Relaxed structures from a DFT study of an N vacancy near the interface of pseudomorphic Al0.5Ga0.5N on GaN(0001)

They can include metastable forms and reference structures, such as a clean host or a free molecule. Learned potentials proposed many of the starting structures, and made any amorphous part.

A periodic cell (Al40Ga120N159, charge +2, net moment 1 μB), relaxed in r2SCAN:
319
Lattice="12.7344 0 0 0 11.0283 0 0 0 25.6158" pbc="T T T"
N -0.001 1.841 0.728
N 3.181 1.839 0.683
N 6.37 1.841 0.728
N 9.548 1.838 0.682
N 1.589 4.593 0.682
N 4.777 4.595 0.728
N 7.957 4.595 0.682
N 11.143 4.597 0.727
N 3.185 7.354 0.737
N 6.367 7.351 0.682
N 9.552 7.354 0.727
N 12.73 7.351 0.682
N 1.593 10.111 0.737
N 4.773 10.109 0.691
N 7.962 10.112 0.727
N 11.139 10.11 0.682
Ga 1.594 0.929 1.332
Ga 4.771 0.923 1.319
Ga 7.965 0.923 1.338
Ga 11.135 0.918 1.326
Ga 0.002 3.68 1.338
Ga 3.178 3.676 1.325
Ga 6.374 3.68 1.338
Ga 9.545 3.673 1.327
Ga 1.581 6.427 1.319
Ga 4.785 6.433 1.332
Ga 7.956 6.429 1.325
Ga 11.144 6.435 1.338
Ga 3.188 9.194 1.335
Ga 6.368 9.186 1.319
Ga 9.555 9.193 1.338
Ga 12.722 9.186 1.319
N 1.591 0.929 3.301
N 4.774 0.927 3.294
N 7.961 0.921 3.302
N 11.139 0.918 3.295
N -0.001 3.678 3.302
N 3.181 3.677 3.295
N 6.37 3.679 3.302
N 9.548 3.675 3.293
N 1.583 6.428 3.293
N 4.782 6.43 3.301
N 7.957 6.432 3.293
N 11.142 6.434 3.301
N 3.185 9.192 3.327
N 6.372 9.187 3.293
N 9.552 9.191 3.302
N 12.724 9.187 3.293
Ga 3.184 1.844 3.918
Ga 6.373 1.843 3.917
Ga 9.551 1.841 3.923
Ga 12.725 1.843 3.917
Ga 1.588 4.59 3.921
Ga 4.777 4.589 3.917
Ga 7.962 4.596 3.922
Ga 11.138 4.595 3.918
Ga 3.182 7.326 3.875
Ga 6.374 7.35 3.919
Ga 12.727 7.35 3.919
Ga 9.549 7.351 3.918
Ga 1.567 10.122 3.875
Ga 4.799 10.123 3.88
Ga 7.965 10.112 3.917
Ga 11.136 10.113 3.921
N 3.183 1.84 5.888
N 6.366 1.838 5.886
N 9.55 1.838 5.888
N 12.733 1.838 5.887
N 1.591 4.596 5.889
N 4.774 4.596 5.887
N 7.959 4.596 5.887
N 11.141 4.595 5.885
N 3.182 7.337 5.888
N 6.367 7.353 5.888
N 9.55 7.352 5.885
N 12.733 7.353 5.888
N 1.577 10.118 5.889
N 4.788 10.118 5.891
N 7.957 10.11 5.886
N 11.143 10.111 5.888
Ga 3.182 9.191 6.218
Ga 1.589 0.937 6.505
Ga 4.776 0.938 6.505
Ga 7.961 0.921 6.513
Ga 11.138 0.921 6.513
Ga 3.183 3.681 6.513
Ga 6.371 3.678 6.508
Ga 9.55 3.676 6.514
Ga 12.727 3.678 6.508
Ga 1.575 6.426 6.505
Ga 4.79 6.426 6.504
Ga 7.964 6.43 6.514
Ga 11.135 6.429 6.514
Ga 6.383 9.182 6.504
Ga 9.549 9.187 6.508
Ga 12.718 9.182 6.505
N 1.599 0.92 8.472
N 4.766 0.921 8.47
N 7.956 0.918 8.477
N 11.143 0.917 8.475
N 3.182 3.677 8.476
N 6.366 3.68 8.473
N 9.55 3.677 8.474
N 12.732 3.679 8.473
N 1.587 6.442 8.47
N 4.778 6.442 8.472
N 7.955 6.435 8.474
N 11.143 6.434 8.476
N 0.004 9.182 8.469
N 6.362 9.182 8.469
N 9.549 9.183 8.473
Ga 3.183 1.849 9.128
Ga 9.551 1.845 9.115
Ga 6.388 1.856 9.121
Ga 12.709 1.856 9.122
Ga 1.583 4.573 9.12
Ga 4.781 4.572 9.123
Ga 7.966 4.598 9.116
Ga 11.133 4.597 9.118
Ga 6.381 7.345 9.127
Ga 9.549 7.345 9.119
Ga 12.72 7.345 9.127
Ga 7.982 10.116 9.121
Ga 11.117 10.117 9.119
Ga 3.181 7.181 9.181
Ga 1.439 10.195 9.18
Ga 4.927 10.198 9.177
N 3.184 1.843 11.069
N 6.361 1.836 11.07
N 9.552 1.837 11.065
N 12.733 1.836 11.07
N 1.593 4.6 11.065
N 4.771 4.597 11.071
N 7.96 4.595 11.065
N 11.139 4.593 11.071
N 0 7.353 11.069
N 3.18 7.353 11.076
N 6.37 7.353 11.069
N 9.547 7.351 11.071
N 1.589 10.109 11.076
N 4.775 10.111 11.07
N 7.953 10.107 11.07
N 11.146 10.11 11.064
Ga 1.593 0.942 11.727
Ga 4.771 0.94 11.738
Ga 7.962 0.921 11.713
Ga 11.136 0.919 11.724
Ga 3.18 3.683 11.729
Ga 6.372 3.679 11.714
Ga 9.547 3.673 11.722
Ga 12.729 3.679 11.715
Ga 1.568 6.425 11.738
Ga 4.796 6.427 11.727
Ga 7.963 6.427 11.725
Ga 11.135 6.429 11.714
Ga 3.184 9.192 11.717
Ga 6.382 9.177 11.738
Ga 9.551 9.188 11.714
Ga 12.713 9.177 11.737
N 3.214 9.209 13.648
N 1.623 0.937 13.659
N 4.742 0.901 13.682
N 7.989 0.938 13.655
N 11.111 0.901 13.679
N 0.032 3.695 13.656
N 3.151 3.659 13.681
N 6.396 3.695 13.656
N 9.518 3.659 13.679
N 1.56 6.417 13.682
N 7.926 6.416 13.68
N 4.805 6.453 13.659
N 11.174 6.452 13.657
N 6.334 9.173 13.681
N 9.581 9.21 13.655
N 12.703 9.173 13.682
Al 3.182 1.84 14.279
Ga 6.371 1.841 14.29
Al 9.55 1.84 14.272
Ga 12.731 1.841 14.29
Al 1.59 4.593 14.277
Ga 4.777 4.594 14.291
Al 7.959 4.595 14.273
Ga 11.141 4.596 14.287
Ga 3.184 7.353 14.292
Al 6.369 7.351 14.278
Ga 9.551 7.353 14.288
Al 12.73 7.351 14.278
Ga 1.592 10.111 14.292
Al 4.775 10.11 14.277
Ga 7.962 10.113 14.29
Al 11.139 10.112 14.276
N 3.15 1.82 16.163
N 9.517 1.819 16.16
N 0.029 1.856 16.237
N 6.395 1.856 16.236
N 1.558 4.577 16.163
N 4.804 4.613 16.237
N 7.924 4.576 16.161
N 11.171 4.613 16.236
N 6.333 7.334 16.163
N 12.701 7.334 16.163
N 3.212 7.371 16.236
N 9.579 7.37 16.236
N 1.621 10.127 16.236
N 4.74 10.09 16.161
N 7.987 10.127 16.236
N 11.109 10.09 16.162
Al 1.595 0.923 16.812
Ga 4.766 0.915 16.817
Al 7.963 0.923 16.81
Ga 11.132 0.915 16.816
Al 0.003 3.68 16.811
Ga 3.174 3.672 16.818
Al 6.372 3.68 16.811
Ga 9.541 3.671 16.814
Ga 1.582 6.429 16.818
Al 4.779 6.437 16.812
Ga 7.95 6.428 16.816
Al 11.146 6.436 16.81
Al 3.187 9.194 16.814
Ga 6.358 9.186 16.817
Al 9.554 9.193 16.81
Ga 12.724 9.186 16.817
N 1.626 0.939 18.7
N 7.993 0.94 18.698
N 0.034 3.697 18.699
N 6.401 3.697 18.699
N 4.809 6.454 18.7
N 11.177 6.454 18.699
N 3.217 9.211 18.701
N 9.585 9.211 18.698
N 4.742 0.901 18.769
N 11.11 0.901 18.768
N 3.151 3.658 18.77
N 9.518 3.658 18.767
N 1.559 6.416 18.769
N 7.926 6.415 18.768
N 6.334 9.172 18.769
N 12.702 9.172 18.769
Ga 0.007 1.843 19.342
Al 3.178 1.836 19.342
Ga 6.374 1.843 19.342
Al 9.545 1.836 19.34
Al 1.586 4.593 19.341
Ga 4.782 4.6 19.343
Al 7.954 4.593 19.34
Ga 11.149 4.6 19.341
Ga 3.19 7.357 19.344
Al 6.362 7.35 19.341
Ga 9.557 7.357 19.341
Al 12.729 7.35 19.341
Ga 1.598 10.114 19.344
Al 4.77 10.107 19.343
Ga 7.966 10.115 19.342
Al 11.137 10.107 19.341
N 3.147 1.818 21.232
N 9.514 1.818 21.23
N 1.556 4.576 21.232
N 7.923 4.575 21.23
N 6.331 7.333 21.232
N 12.698 7.333 21.232
N 4.739 10.089 21.233
N 11.107 10.089 21.231
N 0.031 1.857 21.301
N 6.397 1.857 21.301
N 4.806 4.614 21.302
N 11.173 4.614 21.3
N 3.214 7.371 21.303
N 9.581 7.371 21.3
N 1.622 10.128 21.303
N 7.989 10.128 21.301
Al 1.595 0.922 21.87
Ga 4.766 0.914 21.868
Al 7.963 0.923 21.868
Ga 11.132 0.915 21.866
Al 0.003 3.68 21.868
Ga 3.174 3.672 21.866
Al 6.371 3.68 21.868
Ga 9.541 3.672 21.866
Ga 1.582 6.429 21.868
Al 4.779 6.437 21.87
Ga 7.95 6.428 21.866
Al 11.146 6.436 21.868
Al 3.187 9.194 21.871
Ga 6.358 9.186 21.868
Al 9.554 9.193 21.868
Ga 12.724 9.186 21.868
N 1.627 0.94 23.767
N 4.741 0.9 23.83
N 7.995 0.941 23.764
N 11.107 0.9 23.827
N 0.035 3.698 23.764
N 3.149 3.657 23.828
N 6.403 3.698 23.764
N 9.516 3.657 23.826
N 1.557 6.414 23.83
N 7.924 6.414 23.827
N 4.81 6.455 23.767
N 11.178 6.455 23.764
N 3.219 9.212 23.77
N 6.332 9.172 23.83
N 9.586 9.212 23.764
N 12.7 9.172 23.83
Ga 0.002 1.842 24.384
Al 3.18 1.838 24.394
Ga 6.373 1.842 24.385
Al 9.548 1.838 24.394
Al 1.588 4.593 24.394
Ga 4.78 4.597 24.384
Al 7.957 4.594 24.394
Ga 11.146 4.599 24.385
Ga 3.188 7.355 24.387
Al 6.365 7.351 24.393
Ga 9.555 7.356 24.385
Al 12.73 7.351 24.394
Ga 1.595 10.113 24.388
Al 4.773 10.109 24.397
Ga 7.965 10.114 24.384
Al 11.138 10.109 24.394

A periodic cell (Al40Ga120N159, charge +3), relaxed in r2SCAN:
319
Lattice="12.7344 0 0 0 11.0283 0 0 0 25.6158" pbc="T T T"
N 3.181 1.841 0.682
N 6.372 1.841 0.726
N 9.548 1.838 0.681
N 12.732 1.841 0.726
N 1.588 4.591 0.682
N 4.778 4.594 0.727
N 7.958 4.595 0.681
N 11.142 4.597 0.727
N 3.185 7.355 0.746
N 6.368 7.35 0.681
N 9.552 7.354 0.727
N 12.729 7.35 0.681
N 1.594 10.11 0.746
N 4.772 10.108 0.699
N 7.963 10.113 0.726
N 11.137 10.111 0.681
Ga 1.593 0.934 1.321
Ga 4.773 0.929 1.309
Ga 7.966 0.924 1.332
Ga 11.134 0.918 1.319
Ga 0 3.68 1.331
Ga 3.178 3.677 1.319
Ga 6.376 3.68 1.331
Ga 9.545 3.673 1.32
Ga 1.576 6.424 1.309
Ga 4.79 6.43 1.321
Ga 7.958 6.428 1.319
Ga 11.142 6.434 1.332
Ga 3.188 9.194 1.335
Ga 6.373 9.184 1.309
Ga 9.555 9.193 1.331
Ga 12.717 9.184 1.309
N 1.589 0.938 3.296
N 4.776 0.935 3.288
N 7.962 0.92 3.3
N 11.138 0.918 3.292
N 3.181 3.678 3.294
N 6.373 3.679 3.3
N 9.548 3.675 3.291
N 12.731 3.679 3.3
N 1.576 6.422 3.288
N 4.789 6.425 3.295
N 7.958 6.432 3.291
N 11.141 6.434 3.299
N 6.379 9.184 3.287
N 9.552 9.189 3.299
N 12.716 9.184 3.287
N 3.184 9.192 3.364
Ga 3.182 7.298 3.845
Ga 1.543 10.136 3.845
Ga 3.184 1.847 3.909
Ga 6.379 1.846 3.908
Ga 9.551 1.843 3.915
Ga 12.72 1.846 3.908
Ga 1.586 4.585 3.912
Ga 4.78 4.584 3.908
Ga 7.965 4.598 3.914
Ga 11.135 4.596 3.91
Ga 6.378 7.348 3.91
Ga 12.724 7.348 3.91
Ga 9.549 7.35 3.91
Ga 4.823 10.137 3.85
Ga 7.969 10.113 3.907
Ga 11.131 10.114 3.912
N 3.183 1.839 5.887
N 6.368 1.838 5.882
N 9.55 1.84 5.885
N 12.731 1.838 5.883
N 1.591 4.594 5.886
N 4.774 4.594 5.884
N 7.961 4.598 5.882
N 11.139 4.598 5.88
N 3.182 7.326 5.879
N -0.001 7.353 5.886
N 6.367 7.353 5.886
N 9.55 7.351 5.881
N 1.568 10.123 5.879
N 4.798 10.124 5.881
N 7.958 10.111 5.882
N 11.142 10.111 5.884
Ga 3.183 9.191 6.002
Ga 1.587 0.94 6.489
Ga 4.778 0.941 6.489
Ga 7.964 0.921 6.502
Ga 11.136 0.922 6.503
Ga 3.183 3.681 6.504
Ga 6.376 3.679 6.493
Ga 9.55 3.677 6.507
Ga 12.723 3.679 6.493
Ga 1.573 6.424 6.489
Ga 4.792 6.423 6.489
Ga 7.966 6.43 6.507
Ga 11.133 6.429 6.507
Ga 6.385 9.181 6.489
Ga 9.549 9.184 6.492
Ga 12.715 9.181 6.489
N 1.595 0.935 8.465
N 4.77 0.936 8.463
N 7.958 0.914 8.473
N 11.141 0.914 8.471
N 3.183 3.675 8.475
N 6.379 3.684 8.462
N 9.55 3.678 8.47
N 12.719 3.684 8.462
N 1.576 6.432 8.463
N 4.788 6.432 8.465
N 7.954 6.438 8.471
N 11.144 6.437 8.473
N 6.372 9.177 8.461
N 9.549 9.174 8.461
N 12.728 9.177 8.462
Ga 9.551 1.849 9.114
Ga 3.184 1.851 9.136
Ga 6.411 1.881 9.119
Ga 12.687 1.88 9.12
Ga 1.567 4.546 9.118
Ga 4.798 4.545 9.121
Ga 7.974 4.604 9.115
Ga 11.125 4.603 9.118
Ga 6.387 7.342 9.136
Ga 9.549 7.341 9.119
Ga 12.715 7.342 9.135
Ga 8.01 10.115 9.119
Ga 11.089 10.116 9.116
Ga 3.181 6.972 9.242
Ga 1.259 10.301 9.242
Ga 5.106 10.302 9.238
N 3.185 1.845 11.071
N 6.361 1.836 11.065
N 9.552 1.837 11.062
N 12.733 1.836 11.066
N 1.592 4.6 11.061
N 4.772 4.598 11.067
N 7.96 4.596 11.062
N 11.138 4.593 11.068
N 3.18 7.345 11.078
N -0.001 7.353 11.071
N 6.37 7.353 11.071
N 9.547 7.352 11.069
N 1.583 10.113 11.077
N 4.781 10.115 11.07
N 7.953 10.107 11.065
N 11.146 10.109 11.06
Ga 7.965 0.922 11.718
Ga 11.134 0.92 11.73
Ga 1.593 0.957 11.746
Ga 3.18 3.687 11.736
Ga 6.377 3.68 11.721
Ga 9.548 3.672 11.726
Ga 12.725 3.681 11.722
Ga 4.81 6.421 11.746
Ga 7.968 6.424 11.731
Ga 11.131 6.426 11.721
Ga 3.184 9.192 11.708
Ga 9.551 9.185 11.721
Ga 4.771 0.955 11.757
Ga 1.554 6.419 11.757
Ga 6.394 9.169 11.756
Ga 12.701 9.169 11.756
N 3.215 9.21 13.633
N 1.623 0.938 13.665
N 4.743 0.902 13.687
N 7.989 0.937 13.655
N 11.111 0.901 13.678
N 0.032 3.695 13.657
N 3.151 3.659 13.681
N 6.396 3.695 13.657
N 9.518 3.658 13.678
N 1.56 6.416 13.688
N 7.926 6.416 13.681
N 4.806 6.452 13.666
N 11.173 6.452 13.658
N 6.335 9.173 13.687
N 9.581 9.21 13.656
N 12.703 9.172 13.688
Al 3.182 1.843 14.29
Ga 6.375 1.842 14.3
Al 9.55 1.84 14.278
Ga 12.728 1.842 14.3
Al 1.59 4.591 14.287
Ga 4.777 4.592 14.302
Al 7.96 4.595 14.28
Ga 11.14 4.596 14.295
Al 6.372 7.35 14.29
Al 12.727 7.35 14.29
Ga 3.184 7.355 14.299
Ga 9.551 7.353 14.296
Ga 1.593 10.111 14.299
Al 4.774 10.11 14.283
Ga 7.965 10.115 14.299
Al 11.137 10.113 14.285
N 3.15 1.82 16.168
N 9.516 1.819 16.162
N 0.029 1.856 16.24
N 6.395 1.855 16.24
N 1.558 4.577 16.167
N 4.803 4.613 16.241
N 7.924 4.576 16.163
N 11.171 4.612 16.238
N 6.333 7.334 16.167
N 12.7 7.333 16.168
N 3.212 7.373 16.237
N 9.579 7.37 16.239
N 1.623 10.126 16.236
N 4.738 10.089 16.162
N 7.987 10.127 16.24
N 11.109 10.091 16.165
Al 1.595 0.923 16.819
Ga 4.766 0.914 16.825
Al 7.964 0.923 16.818
Ga 11.131 0.915 16.824
Al 0.003 3.68 16.818
Ga 3.174 3.672 16.828
Al 6.372 3.68 16.818
Ga 9.541 3.671 16.821
Ga 1.582 6.429 16.826
Al 4.779 6.437 16.819
Ga 7.951 6.427 16.824
Al 11.145 6.435 16.818
Al 3.187 9.194 16.822
Ga 6.357 9.186 16.825
Al 9.555 9.193 16.818
Ga 12.724 9.186 16.825
N 1.626 0.939 18.703
N 7.992 0.94 18.702
N 0.034 3.697 18.703
N 6.4 3.697 18.703
N 4.808 6.455 18.703
N 11.177 6.454 18.703
N 3.217 9.211 18.705
N 9.584 9.211 18.703
N 4.742 0.9 18.772
N 11.11 0.901 18.771
N 3.151 3.658 18.774
N 9.518 3.658 18.77
N 1.56 6.416 18.773
N 7.925 6.415 18.772
N 6.333 9.173 18.772
N 12.702 9.173 18.772
Ga 0.007 1.843 19.348
Al 3.178 1.835 19.347
Ga 6.374 1.843 19.348
Al 9.545 1.836 19.344
Al 1.586 4.593 19.347
Ga 4.782 4.601 19.349
Al 7.954 4.593 19.345
Ga 11.149 4.6 19.346
Al 6.361 7.35 19.346
Ga 9.557 7.357 19.347
Al 12.729 7.35 19.346
Al 4.769 10.107 19.349
Ga 7.966 10.115 19.347
Al 11.137 10.107 19.346
Ga 3.19 7.357 19.351
Ga 1.599 10.114 19.351
N 3.147 1.817 21.237
N 9.515 1.818 21.233
N 1.556 4.576 21.235
N 7.923 4.575 21.233
N 6.33 7.333 21.236
N 12.699 7.333 21.236
N 4.739 10.089 21.238
N 11.107 10.089 21.235
N 0.031 1.856 21.305
N 6.397 1.856 21.305
N 4.806 4.615 21.305
N 11.173 4.614 21.303
N 3.214 7.372 21.308
N 9.581 7.371 21.303
N 1.623 10.127 21.308
N 7.989 10.128 21.304
Al 1.595 0.922 21.873
Ga 4.766 0.914 21.871
Al 7.963 0.923 21.869
Ga 11.132 0.915 21.867
Al 0.003 3.68 21.869
Ga 3.174 3.672 21.868
Al 6.371 3.68 21.869
Ga 9.541 3.672 21.867
Ga 1.582 6.429 21.871
Al 4.779 6.437 21.873
Ga 7.95 6.428 21.867
Al 11.146 6.436 21.869
Al 3.187 9.194 21.875
Ga 6.357 9.186 21.87
Al 9.554 9.193 21.869
Ga 12.725 9.186 21.87
N 1.626 0.939 23.772
N 4.741 0.899 23.835
N 7.995 0.941 23.765
N 11.107 0.9 23.828
N 0.035 3.698 23.765
N 3.149 3.657 23.829
N 6.403 3.698 23.765
N 9.516 3.657 23.828
N 1.558 6.415 23.835
N 7.925 6.414 23.828
N 4.809 6.455 23.771
N 11.177 6.454 23.765
N 3.219 9.212 23.776
N 6.332 9.172 23.834
N 9.586 9.211 23.765
N 12.701 9.172 23.834
Ga 0.001 1.843 24.381
Al 3.18 1.839 24.391
Ga 6.374 1.843 24.381
Al 9.548 1.838 24.392
Al 1.588 4.592 24.391
Ga 4.78 4.596 24.381
Al 7.957 4.595 24.392
Ga 11.145 4.599 24.382
Ga 3.188 7.356 24.388
Al 6.367 7.351 24.39
Ga 9.555 7.356 24.382
Al 12.729 7.35 24.391
Ga 1.595 10.113 24.388
Al 4.773 10.108 24.398
Ga 7.966 10.114 24.381
Al 11.137 10.11 24.391

A periodic cell (Al40Ga120N159, charge +3), relaxed in HSE06:
319
Lattice="12.7344 0 0 0 11.0283 0 0 0 25.6158" pbc="T T T"
N 3.181 1.84 0.679
N 6.372 1.841 0.723
N 9.548 1.837 0.679
N 12.732 1.841 0.723
N 1.588 4.59 0.679
N 4.778 4.593 0.723
N 7.957 4.594 0.679
N 11.142 4.596 0.724
N 6.368 7.349 0.678
N 12.728 7.349 0.678
N 3.185 7.354 0.746
N 9.552 7.354 0.723
N 1.594 10.11 0.745
N 4.771 10.107 0.699
N 7.963 10.112 0.722
N 11.137 10.11 0.678
Ga 1.593 0.934 1.317
Ga 4.773 0.929 1.302
Ga 7.966 0.923 1.327
Ga 11.134 0.917 1.314
Ga -0.001 3.679 1.327
Ga 3.178 3.676 1.313
Ga 6.376 3.679 1.327
Ga 9.545 3.672 1.315
Ga 1.575 6.423 1.303
Ga 4.79 6.428 1.317
Ga 7.958 6.428 1.313
Ga 11.142 6.433 1.327
Ga 3.187 9.193 1.333
Ga 6.374 9.183 1.302
Ga 9.555 9.192 1.327
Ga 12.716 9.183 1.302
N 1.589 0.939 3.291
N 4.777 0.937 3.283
N 7.962 0.919 3.297
N 11.138 0.917 3.289
N 3.181 3.677 3.291
N 6.373 3.679 3.297
N 9.548 3.674 3.288
N 12.73 3.678 3.297
N 1.574 6.42 3.283
N 4.791 6.422 3.291
N 7.958 6.431 3.288
N 11.141 6.434 3.296
N 6.381 9.182 3.282
N 9.552 9.188 3.296
N 12.714 9.182 3.282
N 3.184 9.191 3.373
Ga 3.181 7.29 3.839
Ga 1.536 10.139 3.839
Ga 4.829 10.14 3.844
Ga 3.184 1.846 3.906
Ga 6.379 1.846 3.904
Ga 9.551 1.842 3.911
Ga 12.719 1.846 3.904
Ga 1.585 4.583 3.908
Ga 4.78 4.582 3.905
Ga 7.965 4.597 3.91
Ga 11.135 4.596 3.906
Ga 6.378 7.347 3.906
Ga 9.549 7.349 3.906
Ga 12.724 7.347 3.906
Ga 7.97 10.112 3.904
Ga 11.13 10.113 3.908
N 3.183 1.837 5.886
N 6.368 1.837 5.881
N 9.55 1.839 5.883
N 12.731 1.837 5.881
N 1.591 4.593 5.885
N 4.774 4.593 5.883
N 7.961 4.598 5.88
N 11.139 4.597 5.878
N 3.182 7.324 5.873
N 0 7.352 5.885
N 6.366 7.352 5.884
N 9.549 7.35 5.879
N 1.567 10.123 5.873
N 4.798 10.123 5.875
N 7.958 10.109 5.88
N 11.142 10.11 5.883
Ga 3.182 9.19 5.96
Ga 1.587 0.937 6.486
Ga 4.778 0.938 6.486
Ga 7.963 0.92 6.5
Ga 11.136 0.92 6.5
Ga 3.183 3.679 6.502
Ga 6.376 3.679 6.49
Ga 9.55 3.677 6.504
Ga 12.722 3.679 6.49
Ga 1.575 6.424 6.487
Ga 4.79 6.423 6.486
Ga 7.965 6.429 6.505
Ga 11.134 6.429 6.504
Ga 6.383 9.181 6.486
Ga 9.549 9.184 6.489
Ga 12.717 9.181 6.486
N 1.594 0.933 8.466
N 4.771 0.935 8.463
N 7.958 0.913 8.473
N 11.141 0.913 8.471
N 3.182 3.674 8.475
N 6.381 3.684 8.461
N 9.55 3.677 8.469
N 12.717 3.684 8.461
N 1.577 6.431 8.464
N 4.787 6.431 8.466
N 7.954 6.438 8.471
N 11.145 6.437 8.473
N 6.371 9.178 8.462
N 9.549 9.173 8.46
N 12.729 9.177 8.463
Ga 3.184 1.85 9.136
Ga 9.551 1.848 9.113
Ga 6.412 1.883 9.117
Ga 12.685 1.882 9.118
Ga 1.564 4.543 9.116
Ga 4.8 4.542 9.119
Ga 7.974 4.604 9.114
Ga 11.125 4.603 9.117
Ga 6.386 7.342 9.135
Ga 9.548 7.34 9.118
Ga 12.715 7.341 9.135
Ga 8.012 10.112 9.117
Ga 11.087 10.114 9.114
Ga 1.243 10.309 9.25
Ga 5.122 10.311 9.246
Ga 3.181 6.952 9.251
N 3.185 1.843 11.073
N 6.361 1.835 11.066
N 9.552 1.836 11.062
N 12.733 1.835 11.066
N 1.592 4.6 11.061
N 4.772 4.597 11.067
N 7.96 4.595 11.063
N 11.138 4.592 11.069
N 3.18 7.344 11.08
N 0 7.353 11.073
N 6.37 7.353 11.073
N 9.547 7.351 11.07
N 1.583 10.112 11.079
N 4.781 10.114 11.072
N 7.952 10.106 11.065
N 11.147 10.108 11.06
Ga 7.965 0.921 11.718
Ga 11.133 0.919 11.73
Ga 1.593 0.957 11.749
Ga 3.18 3.686 11.736
Ga 6.377 3.68 11.721
Ga 9.547 3.672 11.726
Ga 12.725 3.68 11.722
Ga 4.811 6.42 11.749
Ga 7.967 6.423 11.732
Ga 11.131 6.426 11.721
Ga 3.184 9.192 11.71
Ga 9.551 9.185 11.721
Ga 4.771 0.954 11.76
Ga 1.554 6.418 11.76
Ga 6.394 9.168 11.759
Ga 12.7 9.168 11.759
N 3.213 9.208 13.635
N 1.622 0.937 13.668
N 4.743 0.902 13.69
N 7.987 0.936 13.656
N 11.112 0.901 13.679
N 0.031 3.693 13.658
N 3.152 3.659 13.683
N 6.395 3.693 13.658
N 9.519 3.658 13.679
N 1.56 6.416 13.691
N 7.927 6.416 13.682
N 4.805 6.451 13.669
N 11.172 6.451 13.659
N 6.336 9.172 13.69
N 9.58 9.209 13.658
N 12.703 9.172 13.691
Al 3.181 1.842 14.293
Ga 6.376 1.842 14.303
Al 9.548 1.839 14.279
Ga 12.729 1.842 14.303
Al 1.588 4.589 14.289
Ga 4.779 4.591 14.305
Al 7.959 4.593 14.281
Ga 11.141 4.596 14.297
Al 6.371 7.348 14.292
Al 12.726 7.348 14.293
Ga 3.186 7.354 14.303
Ga 9.553 7.353 14.299
Ga 1.594 10.111 14.302
Al 4.773 10.108 14.286
Ga 7.966 10.115 14.302
Al 11.136 10.112 14.287
N 3.15 1.82 16.171
N 9.517 1.818 16.163
N 0.028 1.854 16.242
N 6.394 1.854 16.242
N 1.559 4.576 16.169
N 4.803 4.612 16.244
N 7.925 4.576 16.165
N 11.17 4.611 16.24
N 6.334 7.333 16.17
N 12.701 7.333 16.171
N 3.211 7.371 16.24
N 9.578 7.369 16.241
N 1.622 10.125 16.239
N 4.739 10.089 16.165
N 7.986 10.126 16.242
N 11.109 10.09 16.168
Al 1.596 0.923 16.82
Ga 4.765 0.913 16.826
Al 7.965 0.923 16.819
Ga 11.13 0.914 16.825
Al 0.004 3.68 16.82
Ga 3.173 3.671 16.829
Al 6.373 3.68 16.82
Ga 9.54 3.67 16.821
Ga 1.581 6.427 16.827
Al 4.78 6.437 16.821
Ga 7.95 6.426 16.825
Al 11.146 6.435 16.819
Al 3.188 9.194 16.824
Ga 6.356 9.185 16.826
Al 9.555 9.193 16.819
Ga 12.723 9.185 16.826
N 1.625 0.937 18.705
N 7.992 0.939 18.704
N 0.033 3.696 18.705
N 6.4 3.696 18.704
N 4.807 6.453 18.705
N 11.176 6.453 18.704
N 3.216 9.21 18.707
N 9.584 9.21 18.704
N 4.743 0.9 18.773
N 11.11 0.901 18.772
N 3.151 3.657 18.776
N 9.518 3.658 18.77
N 1.56 6.415 18.774
N 7.926 6.415 18.773
N 6.334 9.172 18.773
N 12.703 9.172 18.773
Ga 0.007 1.843 19.347
Al 3.177 1.833 19.348
Ga 6.375 1.843 19.347
Al 9.544 1.835 19.344
Al 1.585 4.592 19.347
Ga 4.784 4.6 19.348
Al 7.953 4.591 19.344
Ga 11.149 4.6 19.346
Al 6.36 7.349 19.346
Al 12.727 7.349 19.346
Ga 9.558 7.357 19.346
Al 4.768 10.105 19.349
Ga 7.966 10.114 19.347
Al 11.136 10.106 19.346
Ga 3.191 7.357 19.351
Ga 1.599 10.114 19.35
N 3.148 1.817 21.237
N 9.515 1.818 21.233
N 1.556 4.576 21.236
N 7.924 4.575 21.233
N 6.331 7.333 21.236
N 12.7 7.333 21.236
N 4.739 10.089 21.238
N 11.108 10.089 21.235
N 0.03 1.855 21.304
N 6.396 1.855 21.304
N 4.805 4.614 21.305
N 11.172 4.612 21.302
N 3.213 7.371 21.308
N 9.58 7.37 21.302
N 1.622 10.126 21.308
N 7.988 10.126 21.304
Al 1.596 0.922 21.871
Ga 4.765 0.913 21.869
Al 7.964 0.922 21.867
Ga 11.131 0.914 21.865
Al 0.004 3.679 21.867
Ga 3.173 3.671 21.866
Al 6.372 3.679 21.867
Ga 9.54 3.67 21.865
Ga 1.581 6.428 21.869
Al 4.779 6.437 21.871
Ga 7.949 6.427 21.865
Al 11.146 6.436 21.867
Al 3.188 9.193 21.874
Ga 6.356 9.185 21.869
Al 9.555 9.193 21.867
Ga 12.724 9.185 21.869
N 1.625 0.938 23.771
N 4.742 0.898 23.833
N 7.994 0.94 23.764
N 11.107 0.9 23.826
N 0.034 3.697 23.764
N 3.149 3.656 23.826
N 6.402 3.697 23.764
N 9.517 3.657 23.826
N 1.559 6.414 23.833
N 7.925 6.413 23.826
N 4.808 6.454 23.771
N 11.176 6.453 23.764
N 3.218 9.21 23.775
N 6.332 9.172 23.832
N 9.585 9.21 23.763
N 12.701 9.172 23.832
Ga 0.001 1.842 24.377
Al 3.18 1.838 24.387
Ga 6.375 1.842 24.377
Al 9.547 1.837 24.389
Al 1.587 4.591 24.388
Ga 4.781 4.595 24.377
Al 7.956 4.593 24.389
Ga 11.146 4.598 24.379
Al 6.366 7.349 24.387
Al 12.728 7.349 24.387
Ga 3.188 7.355 24.386
Ga 9.555 7.355 24.378
Ga 1.596 10.112 24.386
Al 4.772 10.107 24.396
Ga 7.966 10.114 24.377
Al 11.136 10.109 24.387
